Calculated properties

We ran LAK on r²SCAN geometries on an O atom (bonded to 3 Ga; 3.00 Å from the defect) at an O vacancy (charge +2; the missing O was bonded to 3 Ga; nearest metals Ga at 2.3 Å, Ga at 2.3 Å, Ga at 2.5 Å, Ga at 3.1 Å and Ga at 3.1 Å) in a-Ga2O3 (remark: such values missed their lab check; a learned potential made the glass) and found that its ¹⁷O quadrupolar coupling constant C_Q is 4.67 MHz.

When the band of the symmetric Ir-Si stretch of Si bonded to two C and two Ir (mixed with the skeletal bend at Si bonded to two C and two Ir; one mode per cell) at the reacting site after the step SiMe3* → SiMe2* + Me* (earlier: SiMe3(NMe2) dissociates at its bond to NMe2) on clean (111) surface of iridium (1.0 nm² per periodic cell) is calculated with GGA-PBEsol (remark: not checked against measurements; the product may have lower forms), the IR band intensity per simulation cell (electric field along the surface normal) is 1.3 km/mol.

We ran r²SCAN+rVV10//rev-vdW-DF2 on the reaction Al(CH3)3Cl* + NiCl* → Al(CH3)2Cl* + Ni(CH3)Cl* on Ni(111) (remark: this method puts whole depositions too far uphill; a bond is so stretched that an adsorbate may be little more than its pieces; a pose with a barely broken bond is lower) and found that its surface reaction energy ΔE, each adsorbate in its own cell is -0.31 eV.

When gaseous WF2Cl4 (name: tetrachlorodifluorotungsten) is calculated with G0W0@ωB97X-D3(BJ)//ωB97X-D3(BJ) (remark: not checked against measurements), the vertical ionization energy from occupied level 7 (counted from the HOMO, degenerate levels as one) is 15.6 eV, the vertical ionization energy from occupied level 8 (counted from the HOMO, degenerate levels as one) is 15.9 eV, the vertical ionization energy from occupied level 9 (counted from the HOMO, degenerate levels as one) is 16.0 eV, the vertical ionization energy from occupied level 10 (counted from the HOMO, degenerate levels as one) is 17.1 eV, the vertical ionization energy from occupied level 11 (counted from the HOMO, degenerate levels as one) is 18.6 eV and the vertical ionization energy from occupied level 12 (counted from the HOMO, degenerate levels as one) is 25.5 eV.

When a Zn atom (bonded to 5 O; 3.65 Å from the defect) at interstitial H (charge -1; as H on metal; nearest metals Zn at 1.8 Å, In at 1.9 Å, In at 2.3 Å, Zn at 2.8 Å and Zn at 3.2 Å) in indium zinc oxide (amorphous, 1 In per 2 Zn) is calculated with r²SCAN (remark: such values missed their lab check; a learned potential made the glass; usually not the lowest form at this charge; includes a lasting rearrangement of the glass), the ⁶⁷Zn quadrupolar coupling constant C_Q is 16.6 MHz and the η (EFG) is 0.83.

When a surface Hf atom (bonded to 6 O, and to O of the adsorbate; 1.2 Å below the adsorbate-free surface's top heavy atom) beside intact adsorbed CO2 on bare monoclinic HfO2(001) (coverage 0.95 per nm²) is calculated with r²SCAN on r²SCAN+rVV10 geometries (remark: the surface is metastable, as it has a lower form), the atoms-in-molecules (AIM) charge on Hf in the ground state is 2.63 e and the Bader charge of Hf with the core hole (hole charge included) is 2.78 e.

We ran r²SCAN on an O atom (bonded to 1 In and 2 Ga; 3.63 Å from the defect) at an O vacancy holding one H (charge -1; as H on metal; the missing O was bonded to 1 In and 3 Ga; nearest metals Ga at 1.8 Å, Ga at 2.0 Å, In at 2.5 Å, Ga at 2.5 Å and Ga at 3.1 Å) in amorphous InGaZnO_x (In/Ga/Zn molar ratio 1/4/1) (remark: such values missed their lab check; a learned potential made the glass; metals trap two of the electrons, and in HSE06 such forms are almost never as stable as charge +1) and found that its ¹⁷O quadrupolar coupling constant C_Q is -5.77 MHz and its η (EFG) is 0.89.

We ran HISS on a vacant Si site near the interface between a SiO2 overlayer and Si0.75Ge0.25(110) constrained to the in-plane lattice of Si (depth 2.9 Å in Si0.75Ge0.25 from interface 1, site bonded to 2 Ge and 2 Si, E_F at VBM of Si0.75Ge0.25, relative to Si) (remark: one site in one model; includes a wider rearrangement of the stack; its rebonding leaves an atom further out short of a bond; not converged with the cell's size; not checked against measurements) and found that its defect formation energy in charge state +1 is 3.26 eV and its defect formation energy in charge state 0 is 3.29 eV.

When Si(OH)2F–OSiH3 + H2O (aqueous Si–O cleavage, SiO2 cluster model) (neat H₂O, associative path, 2 added explicit H₂O) is calculated with DLPNO-CCSD(T)/CBS//B3LYP-D4 plus ωB97M-V/SMD solvation (remark: this method missed its lab check), the relative Gibbs energy of the pre-reactive complex (25 °C, separated reactants as zero) is 12.9 kJ/mol, the ΔG_TS1 relative to the sum of the isolated reactants (Si–O bond making, T = 25 °C) is 46.6 kJ/mol, the ΔG(INT1, adduct) at 25 °C relative to separated reactants is 44.3 kJ/mol, the ΔG(separated reactants → adduct Int2) at 25 °C is 74.6 kJ/mol, the free energy of adduct intermediate IM3 with respect to the isolated reactants at 25 °C is 59.3 kJ/mol and the free energy of the Si–O bond-breaking transition state TS4 relative to the isolated reactants at 25 °C is 60.2 kJ/mol.

When W_Hf near the interface of monolayer WSe2 capped with amorphous HfO2 (distance to interface 1 = 1.8 Å, in a-HfO2, O coordination number 5) is calculated with HSE06+D3(BJ) (remark: one site in one model), the net spin moment, q = +1 is 1 Bohr magnetons, the shortest bond distance from the W atom, to a neighbouring O, charge state +1 is 1.821 angstrom, the IAO partial charge on W (charge state +1) is 1.79 e and the maximum on-site spin moment from Hirshfeld partitioning, on W, charge state +1 is 0.76 Bohr magnetons.

When the SiH3OC(CH3)(CHC(CH3)(O))* → acac* + SiH3* step on NiSi(010) (Ni/Si termination, axes b < a < c) (acac: acetylacetonate) is calculated with optB88-vdW//rev-vdW-DF2 (remark: the same calculation in rev-vdW-DF2 missed its lab check), the TS energy vs. gas-phase reactant is -2.31 eV.

When BH3* dissociating to BH2* + H* on Rh(111) at 2.5 Me-amd/nm² (1.57 nm² cell, Me-amd: N,N'-dimethylacetamidinate) is calculated with harmonic transition-state theory on r²SCAN+rVV10//rev-vdW-DF2 (remark: the same calculation in rev-vdW-DF2 missed its lab check on clean surfaces' barriers; the slab's lower magnetic state isn't used), the log10 k_f(200 °C) in s⁻¹ is 12.4, the log10 k_f(300 °C) in s⁻¹ is 12.6, the log10 k_f(400 °C) in s⁻¹ is 12.8 and the log₁₀(k_−1/s⁻¹), reverse step, per site with θ = 1 for each reacting adsorbate, T = 300 °C is 10.7.

We ran HSE06 on r²SCAN geometries on a Zn atom (bonded to 5 O; 3.54 Å from the defect) at an O vacancy with one H 2.7 Å away (charge -1; as H on metal; the missing O was bonded to 1 In and 3 Zn; the metals nearest to the vacant site are In at 1.4 Å, Zn at 2.2 Å, Zn at 2.4 Å, Zn at 3.0 Å and In at 3.2 Å) in amorphous InGaZnO4 (remark: such values missed their lab check; a learned potential made the glass; metals trap two of the electrons, and in HSE06 such forms are almost never as stable as charge +1; includes a lasting rearrangement of the glass; the sign means little, as η is near 1) and found that its ⁶⁷Zn quadrupolar coupling constant C_Q is 8.0 MHz.

When Mn_1 on Os(0001) is calculated with RPBE (remark: the same calculation in r2SCAN+rVV10 missed its lab check on metal adatoms), the adsorption energy referenced to the isolated gas-phase atom (negative if bound) is -3.316 eV.

When the reaction AlCl3(g) → AlCl2* + Cl* (dissociative adsorption) at two neighbouring atoms of a step's edge (bare C and bare C) on otherwise H-covered 4H-SiC(0001) with bilayer steps (2.62 nm² cell) is calculated with HSE06-D3(BJ)//r²SCAN+rVV10 (remark: r2SCAN+rVV10 missed its lab check on barriers; a higher saddle may lie on the way; a spin crossing wasn't calculated; the saddle covers only a later part of the step; the saddle covers only part of the step), the reverse reaction barrier is 0.11 eV.

We ran r²SCAN+rVV10 on HBr/α-quartz SiO2(0001) (9.7 F nm⁻²) (undissociated, 0.70 molecules/nm²) and found that its surface deformation energy is 0.02 eV, its adsorbate deformation energy is 0.00 eV, its interaction energy of the deformed adsorbate and surface is -0.22 eV, its ΔE_c,nl on adsorption (nonlocal dispersion term) is -0.11 eV, its zero-point energy change upon adsorption (ΔZPE) is 0.03 eV and its highest-frequency harmonic mode of the adsorbate is 2631 cm-1.

When a Si dangling bond (backed by three Si, a centre of the Pb family) with added S near the interface of interface model 3 of SiO2 on Si(001) (depth in Si = 0.9 Å, relative to interface 1) is calculated with r²SCAN (remark: one site in one model; the site was built around H, so may be tight; a lower structure may be missing; the passivant also bonds to other atoms; its rebonding leaves an atom further out short of a bond; not checked against measurements), the binding energy E_b referenced to an isolated S atom, positive for a bound state, with the defect charge unchanged at +1 is 4.43 eV, the binding energy E_b referenced to an isolated S atom, positive for a bound state, with the defect charge unchanged at 0 is 4.25 eV, the binding energy E_b referenced to an isolated S atom, positive for a bound state, with the defect charge unchanged at -1 is 3.95 eV, the sulfur binding energy referenced to the free atom for a Fermi level at the silicon valence band edge (positive when bound) is 4.28 eV, the E_bind (isolated S atom reference, E_F = E_V + E_g/2 of Si, > 0 if bound) is 4.25 eV and the binding energy relative to an isolated S atom with the Fermi level at the Si conduction band minimum (positive = bound) is 4.08 eV.

We ran ωB97X-D3(BJ) on the product complex of the gas-phase abstraction Cu(acac)2 + NH2 → Cu(CH3C(O)CHC(CH2)O)(acac) + NH3 (triplet; acac: acetylacetonate) and found that its length of the C–H bond that is cleaved in the reaction is 5.44 angstrom, its Mayer bond order (MBO) of the C–H bond cleaved during the reaction is 0.00, its N–H separation for the bond created by the reaction is 1.01 angstrom and its nitrogen-hydrogen bond order from Mayer analysis for the bond that the reaction forms is 0.99.

We ran r²SCAN+rVV10 on C2H4 adsorbed on hydroxylated bixbyite Y2O3(111), with 3.1 bridging OH per nm² (coverage 0.52 per nm², intact) and found that its shortest C(adsorbate)-Y(surface) bond length is 3.06 angstrom, its largest Δr(C–H) upon adsorption is 0.006 angstrom and its largest Δd(C-C) on adsorption is 0.005 angstrom.

When the reaction Si-N + HBr → Si-Br + H-N of one molecule with one Si-N bond in amorphous SiBCN (hydrogen content 8 at.%, cell composition Si28B24N54C8H10) (one reaction site chosen for its low-lying saddle point, scissile bond 1.78 Å, target Si with a first shell of 3 N and 1 C, leaving N shared by 3 Si at 107° and 119° to the scissile bond) is calculated with PBE0-D3(BJ) on r²SCAN+rVV10 geometries (remark: the glass is a bond-switching model; this glass's gap and easiest reactions may be those of defects), the theoretical HOMO–LUMO gap at Γ of the initial molecule-free cell is 4.09 eV.

We ran r²SCAN+rVV10 on the reaction Te-O + NH3 → Te-NH2 + H-O of one molecule with one Te-O bond in TeO2 (amorphous) (one typical bond, r = 1.99 Å, θ(Te–O–Te) = 123°, nearest neighbors of attacked Te: 4 O, of leaving O: 2 Te) (remark: a learned potential made the glass; other bonds change too) and found that its ΔZPE of the pre-reaction complex (vs. free molecule + bare glass) is 0.15 eV.

We ran r²SCAN with half a core hole on an O atom (neighbours Ga at 1.88 Å (which has 4 O), Ga at 1.93 Å (4 O), In at 2.13 Å (6 O); 1.45 Å from the defect) at an O vacancy (charge +2; the missing O was bonded to 1 In and 2 Ga; nearest metals Ga at 1.7 Å, In at 2.3 Å, Ga at 2.9 Å, Ga at 3.0 Å and In at 3.5 Å) in amorphous In-Ga-Zn oxide (In:Ga:Zn = 3:2:1) (remark: such values missed their lab check; a learned potential made the glass) and found that its oxygen K-edge absorption threshold shift ΔE relative to the same atom in the absence of the defect is -0.19 eV and its E_centroid(with defect) − E_centroid(without defect) for the same atom's O K-edge absorption is -0.39 eV.

When MoF5* → MoF4* + F* on Cl-precovered, Si-terminated Mo3Si(110) (7.4 Cl/nm²) (slab cell with a surface area of 1.35 nm²) is calculated with r²SCAN+rVV10//rev-vdW-DF2 (remark: the same calculation in rev-vdW-DF2 missed its lab check on clean surfaces' barriers; the saddle has no imaginary mode on a rigid slab; the layer rearranges into a higher form than its reference, and a lower one may exist), the E_TS(covered) − E_TS(clean), both relative to the gas phase is 1.99 eV.

We ran HSE06 on r²SCAN geometries on an O atom (neighbours Ga at 1.80 Å (which has 4 O), Ga at 1.82 Å (5 O), Zn at 2.09 Å (5 O); 3.04 Å from the defect) at an O vacancy (charge +2; the missing O was bonded to 3 Ga; nearest metals Ga at 2.6 Å, Ga at 2.7 Å, Ga at 2.8 Å, Ga at 3.0 Å and Ga at 3.4 Å) in gallium zinc oxide (amorphous, 5 Ga per 1 Zn) (remark: such values missed their lab check; a learned potential made the glass) and found that its ¹⁷O quadrupolar coupling constant C_Q is 5.06 MHz and its η (EFG) is 0.89.

We ran r²SCAN-D4//ωB97X-D3(BJ) on the gas-phase protolysis W(NH2)2Br3 + NH3 → W(NH2)3Br2 + HBr (remark: the same calculation in ωB97M-V missed its lab check on transition metals' reaction enthalpies; strong spin-orbit coupling is left out) and found that its 298 K reaction enthalpy is 33.3 kJ/mol.

We ran GGA-PBEsol on a 3-atom Au cluster on monolayer 1T-SnS2 (lowest form found, unreacted with the surface) (remark: the same calculation in r2SCAN+rVV10 missed its lab check; a much lower form may have been missed; rests on an intact structure that is metastable against reacting with the surface; the flat form may be barely stable, or a saddle) and found that its −E_form per atom of the adsorbed cluster, relative to isolated adatoms (positive = stable) is 0.61 eV and its E_(N−1) + E_1 − E_N (adsorbed clusters and isolated adatom) is 1.34 eV.

We ran PBEsol at r²SCAN's lattice on S replacing Si in zinc-blende SiGe (No. 216) (atomically ordered alloy, net charge +1, point symmetry -43m) (remark: the cell may be too small) and found that its average distance between the defect S and its 4 neighbouring Ge atoms in a supercell of 64 lattice sites sampled at a single k-point is 2.511 angstrom.

When cyclo[C(CH3)(SiH2)CHCHCHCH](ads) → cyclo[C(CH3)(SiH)CHCHCHCH](ads) + H(ads) on Si-terminated HfSi(210) (axis convention b < c < a) is calculated with rev-vdW-DF2, the length of the breaking Si-H bond in the transition state is 2.16 angstrom, the magnitude of the imaginary frequency at the transition state in the rigid-slab approximation is 762 cm-1, the q_Bader(ads) at the TS is -0.76 e and the ZPE correction to E_a,fwd is -0.08 eV.

We ran GGA-PBEsol on Cr replacing In in ZB indium phosphide (charge q = 0, 2S = 3) (remark: its small supercell probably lowers the symmetry; rough, as its electronic state depends on the k-points; sensitive to a small gap between the defect's levels) and found that its Cr–P bond-stretching force constant (4 nearest P neighbours) is 6.0 eV/Å².

When an ordered monolayer of the sulfonic acid C10H5F17O3S (R-SO3H → RSO3* + H*, R = 1H,1H,2H,2H-perfluorodecyl, H* on a surface anion) on pristine (100) face of MgO (Γ = 3.25 molecules nm⁻², 2/cell) is calculated with BEEF-vdW on rev-vdW-DF2 geometries (remark: this kind of calculation missed its lab check; such changes were mostly too negative), the ΔΦ (vacuum level shift, no band bending) is 1.76 eV.

We ran r²SCAN+rVV10 on a C atom (in a molecule with no bond to the surface; bonded to 2 H, N and C; one of 8 alike) of intact adsorbed Hf(NEt2)4 on β-Si3N4(0001) with 6.0 NH2 and 6.0 NH per nm² (coverage 0.67 per nm²) and found that its shortest C-H bond distance is 1.09 angstrom, its longest C-H bond distance is 1.10 angstrom, its d_C-N is 1.46 angstrom, its d(C–C) is 1.53 angstrom and its z − z(top heavy atom of the adsorbate-free surface) is 2.6 angstrom.

When an In atom (bonded to 6 O at 2.10 to 2.51 Å) in indium zinc oxide (amorphous, 1 In per 3 Zn) (pristine, quenched model 6) is calculated with LAK on r²SCAN geometries (remark: such values missed their lab check, which had only other elements; a learned potential made the glass), the ¹¹⁵In quadrupolar coupling constant C_Q is 230 MHz.